{"formula": "amorphous indium-zinc oxide (1:3 In:Zn)", "case": "O atom (neighbours Zn at 1.87 Å (which has 3 O), Zn at 1.94 Å (4 O), Zn at 2.03 Å (4 O), Zn at 2.04 Å (4 O); 2.04 Å from the defect) at an O vacancy holding one H (charge 0; as H on metal; the missing O was bonded to 4 Zn; nearest metals Zn at 1.9 Å, Zn at 2.1 Å, Zn at 2.1 Å, Zn at 2.7 Å and Zn at 3.3 Å)", "xc": "DFT (r2SCAN)", "remark": "a learned potential made the glass; the structure isn't a minimum in HSE06; it may ionize in a larger cell; this form is never the stable one in HSE06", "s-orbital spin population in the atom's PAW sphere [electrons]": 0.004, "l = 1 projected spin population in the atom's PAW augmentation sphere [electrons]": 0.037}
{"formula": "amorphous indium-gallium oxide (3:1 In:Ga)", "case": "In atom (neighbours O at 2.10, 2.15, 2.16, 2.19, 2.36 and 2.36 Å; nearest metal In at 3.12 Å; 4.72 Å from the defect) at an O vacancy with one H 3.2 Å away (charge 0; as H on metal; the missing O was bonded to 4 In; the metals nearest to the vacant site are In at 1.9 Å, In at 2.0 Å, In at 2.4 Å, In at 3.8 Å and In at 3.8 Å)", "xc": "LAK on r2SCAN geometries", "remark": "a learned potential made the glass; it may ionize in a larger cell; this form is never the stable one in HSE06", "s-orbital spin population in the atom's PAW sphere [electrons]": 0.005, "l = 1 projected spin population in the atom's PAW augmentation sphere [electrons]": 0.002, "d-orbital spin population in the atom's PAW sphere [electrons]": 0.001}
{"formula": "InGaZnO4 with an amorphous structure", "case": "O atom (neighbours Ga at 1.83 Å (which has 3 O), Ga at 1.92 Å (5 O), In at 2.17 Å (5 O); 2.92 Å from the defect) at an O vacancy holding one H (charge 0; as H on metal; the missing O was bonded to 1 Ga and 3 Zn; nearest metals Zn at 1.7 Å, Zn at 1.9 Å, Ga at 2.1 Å, Zn at 2.2 Å and In at 3.4 Å)", "xc": "DFT (r2SCAN)", "remark": "a learned potential made the glass; it may ionize in a larger cell; this form is never the stable one in HSE06", "s-orbital spin population in the atom's PAW sphere [electrons]": 0.005, "l = 1 projected spin population in the atom's PAW augmentation sphere [electrons]": 0.029}
{"formula": "amorphous In-Ga-Zn-O (In:Ga:Zn = 3:1:1)", "case": "O atom (neighbours Ga at 1.85 Å (which has 3 O), In at 2.15 Å (5 O), In at 2.32 Å (5 O), In at 2.34 Å (5 O); 2.86 Å from the defect) at an O vacancy holding one H (charge 0; as H on metal; the missing O was bonded to 2 In and 2 Zn; nearest metals Zn at 1.8 Å, In at 2.1 Å, Zn at 2.5 Å, In at 2.5 Å and Zn at 3.7 Å)", "xc": "LAK on r2SCAN geometries", "remark": "a learned potential made the glass; it may ionize in a larger cell; this form is never the stable one in HSE06", "s-orbital spin population in the atom's PAW sphere [electrons]": 0.007, "l = 1 projected spin population in the atom's PAW augmentation sphere [electrons]": 0.045}
{"formula": "amorphous indium-gallium oxide (1:5 In:Ga)", "case": "O atom (neighbours Ga at 1.86 Å (which has 5 O), In at 2.06 Å (6 O), In at 2.06 Å (3 O); 3.83 Å from the defect) at an O vacancy (charge +1; the missing O was bonded to 1 In and 2 Ga; nearest metals In at 2.1 Å, Ga at 2.2 Å, Ga at 2.4 Å, Ga at 2.8 Å and Ga at 2.8 Å)", "xc": "DFT (r2SCAN)", "remark": "a learned potential made the glass; this form is never the stable one in HSE06", "s-orbital spin population in the atom's PAW sphere [electrons]": 0.008, "l = 1 projected spin population in the atom's PAW augmentation sphere [electrons]": 0.057}
{"formula": "amorphous In-Zn oxide (In:Zn = 2:1)", "case": "In atom (neighbours O at 2.09, 2.14, 2.21 and 2.23 Å; H at 2.14 Å; nearest metal In at 3.17 Å; 1.76 Å from the defect) at an O vacancy with one H 3.1 Å away (charge 0; as H on metal; the missing O was bonded to 3 In and 1 Zn; the metals nearest to the vacant site are In at 1.8 Å, In at 2.2 Å, In at 2.2 Å, In at 3.4 Å and In at 3.5 Å)", "xc": "LAK on r2SCAN geometries", "remark": "a learned potential made the glass; the structure isn't a minimum in HSE06; this form is never the stable one in HSE06", "s-orbital spin population in the atom's PAW sphere [electrons]": 0.044, "l = 1 projected spin population in the atom's PAW augmentation sphere [electrons]": 0.047, "d-orbital spin population in the atom's PAW sphere [electrons]": 0.010}
{"formula": "amorphous gallium-zinc oxide (1:2 Ga:Zn)", "case": "Ga atom (neighbours O at 1.82, 1.88 and 1.88 Å; nearest metal Zn at 2.74 Å; 1.73 Å from the defect) with the most spin in its sphere at an O vacancy holding one H (charge 0; as H on metal; the missing O was bonded to 1 Ga and 2 Zn; nearest metals Zn at 1.2 Å, Ga at 1.7 Å, Zn at 2.5 Å, Zn at 3.3 Å and Ga at 3.4 Å)", "xc": "LAK on r2SCAN geometries", "remark": "a learned potential made the glass; it may ionize in a larger cell; this form is never the stable one in HSE06", "s-orbital spin population in the atom's PAW sphere [electrons]": 0.100, "l = 1 projected spin population in the atom's PAW augmentation sphere [electrons]": 0.097, "d-orbital spin population in the atom's PAW sphere [electrons]": 0.002}
{"formula": "amorphous In-Ga-Zn-O (In:Ga:Zn = 4:2:3)", "case": "In atom (neighbours O at 2.07, 2.12, 2.13, 2.16 and 2.34 Å; nearest metal Zn at 3.11 Å; 5.35 Å from the defect) at an O vacancy holding one H (charge 0; as H on metal; the missing O was bonded to 3 In; nearest metals In at 2.1 Å, In at 2.2 Å, In at 2.3 Å, Ga at 3.0 Å and Zn at 3.4 Å)", "xc": "LAK on r2SCAN geometries", "remark": "a learned potential made the glass; it may ionize in a larger cell; this form is never the stable one in HSE06", "s-orbital spin population in the atom's PAW sphere [electrons]": 0.003, "l = 1 projected spin population in the atom's PAW augmentation sphere [electrons]": 0.000, "d-orbital spin population in the atom's PAW sphere [electrons]": 0.001}
{"formula": "amorphous gallium-zinc oxide (1:5 Ga:Zn)", "case": "Zn atom (neighbours O at 1.94, 1.95 and 1.96 Å; nearest metal Zn at 2.51 Å; 2.25 Å from the defect) with the most spin in its sphere at an O vacancy holding one H (charge 0; as H on metal; the missing O was bonded to 5 Zn; nearest metals Zn at 2.0 Å, Zn at 2.2 Å, Zn at 2.2 Å, Zn at 2.4 Å and Zn at 2.5 Å)", "xc": "HSE06 on r2SCAN geometries", "remark": "a learned potential made the glass; it may ionize in a larger cell; this form is never the stable one in HSE06", "s-orbital spin population in the atom's PAW sphere [electrons]": 0.078, "l = 1 projected spin population in the atom's PAW augmentation sphere [electrons]": 0.061, "d-orbital spin population in the atom's PAW sphere [electrons]": 0.009}
{"formula": "amorphous In-Ga-Zn-O (In:Ga:Zn = 2:3:1)", "case": "In atom (neighbours O at 2.07, 2.09 and 2.12 Å; nearest metal Ga at 3.09 Å; 2.63 Å from the defect) with the most spin in its sphere at an O vacancy holding one H (charge 0; as H on metal; the missing O was bonded to 1 In and 2 Ga; nearest metals Ga at 1.8 Å, Ga at 2.0 Å, In at 2.5 Å, In at 2.6 Å and Ga at 3.5 Å)", "xc": "LAK on r2SCAN geometries", "remark": "a learned potential made the glass; it may ionize in a larger cell; this form is never the stable one in HSE06", "s-orbital spin population in the atom's PAW sphere [electrons]": 0.176, "l = 1 projected spin population in the atom's PAW augmentation sphere [electrons]": 0.062, "d-orbital spin population in the atom's PAW sphere [electrons]": -0.001}
{"formula": "amorphous In-Ga-Zn-O (In:Ga:Zn = 1:4:1)", "case": "O atom (neighbours Ga at 1.82 Å (which has 5 O), Zn at 1.90 Å (4 O), In at 2.12 Å (6 O); 4.23 Å from the defect) at an O vacancy holding one H (charge 0; as H on metal; the missing O was bonded to 3 Ga and 1 Zn; nearest metals Ga at 1.7 Å, Ga at 1.9 Å, Ga at 2.5 Å, Zn at 2.7 Å and Ga at 3.6 Å)", "xc": "DFT (r2SCAN)", "remark": "a learned potential made the glass; it may ionize in a larger cell; this form is never the stable one in HSE06", "s-orbital spin population in the atom's PAW sphere [electrons]": 0.009, "l = 1 projected spin population in the atom's PAW augmentation sphere [electrons]": 0.047}
{"formula": "amorphous gallium-zinc oxide (2:1 Ga:Zn)", "case": "O atom (neighbours Ga at 1.83 Å (which has 4 O), Ga at 1.86 Å (3 O), Zn at 2.09 Å (5 O); 3.73 Å from the defect) at an O vacancy holding one H (charge 0; as H on metal; the missing O was bonded to 2 Ga and 1 Zn; nearest metals Ga at 1.8 Å, Ga at 2.0 Å, Zn at 2.4 Å, Ga at 3.6 Å and Ga at 3.6 Å)", "xc": "HSE06 on r2SCAN geometries", "remark": "a learned potential made the glass; it may ionize in a larger cell; this form is never the stable one in HSE06", "s-orbital spin population in the atom's PAW sphere [electrons]": 0.010, "l = 1 projected spin population in the atom's PAW augmentation sphere [electrons]": 0.055}
{"formula": "amorphous In-Ga-Zn-O (In:Ga:Zn = 1:1:2)", "case": "Zn atom (neighbours O at 1.88, 1.93 and 2.10 Å; H at 1.80 Å; nearest metal In at 2.75 Å; 1.8 Å from the defect) at an O vacancy holding one H (charge 0; as H on metal; the missing O was bonded to 3 In and 1 Zn; nearest metals Zn at 1.9 Å, In at 2.0 Å, In at 2.3 Å, In at 2.6 Å and Zn at 3.7 Å)", "xc": "DFT (r2SCAN)", "remark": "a learned potential made the glass; it may ionize in a larger cell; this form is never the stable one in HSE06", "s-orbital spin population in the atom's PAW sphere [electrons]": 0.008, "l = 1 projected spin population in the atom's PAW augmentation sphere [electrons]": 0.006, "d-orbital spin population in the atom's PAW sphere [electrons]": 0.014}
{"formula": "amorphous In-Ga-Zn-O (In:Ga:Zn = 5:1:6)", "case": "O atom (neighbours Zn at 2.00 Å (which has 4 O), In at 2.11 Å (5 O), In at 2.17 Å (5 O), In at 2.26 Å (4 O); 2.55 Å from the defect) at an O vacancy with one H 2.4 Å away (charge 0; as H on metal; the missing O was bonded to 2 In and 2 Zn; the metals nearest to the vacant site are In at 1.8 Å, In at 2.0 Å, In at 2.5 Å, Zn at 2.5 Å and Zn at 2.8 Å)", "xc": "HSE06 on r2SCAN geometries", "remark": "a learned potential made the glass; it may ionize in a larger cell; this form is never the stable one in HSE06", "s-orbital spin population in the atom's PAW sphere [electrons]": 0.005, "l = 1 projected spin population in the atom's PAW augmentation sphere [electrons]": 0.042}
{"formula": "Ga2O3 with an amorphous structure", "case": "O atom (neighbours Ga at 1.86 Å (which has 4 O), Ga at 1.95 Å (5 O), Ga at 2.15 Å (5 O); 2.62 Å from the defect) at an O vacancy with one H 3.0 Å away (charge 0; as H on metal; the missing O was bonded to 3 Ga; the metals nearest to the vacant site are Ga at 1.2 Å, Ga at 1.8 Å, Ga at 2.5 Å, Ga at 3.1 Å and Ga at 3.2 Å)", "xc": "LAK on r2SCAN geometries", "remark": "a learned potential made the glass; this form is never the stable one in HSE06", "s-orbital spin population in the atom's PAW sphere [electrons]": 0.006, "l = 1 projected spin population in the atom's PAW augmentation sphere [electrons]": 0.073}
{"formula": "amorphous In-Ga-Zn-O (In:Ga:Zn = 2:1:1)", "case": "In atom (neighbours O at 2.13, 2.13, 2.21, 2.22, 2.28 and 2.30 Å; nearest metal Zn at 2.87 Å; 4.97 Å from the defect) at an O vacancy with one H 2.0 Å away (charge 0; as H on metal; the missing O was bonded to 1 In, 1 Ga and 1 Zn; the metals nearest to the vacant site are Ga at 1.7 Å, In at 2.3 Å, Zn at 2.6 Å, Zn at 2.9 Å and Ga at 3.4 Å)", "xc": "HSE06 on r2SCAN geometries", "remark": "a learned potential made the glass; this form is never the stable one in HSE06", "s-orbital spin population in the atom's PAW sphere [electrons]": 0.003, "l = 1 projected spin population in the atom's PAW augmentation sphere [electrons]": 0.002, "d-orbital spin population in the atom's PAW sphere [electrons]": 0.001}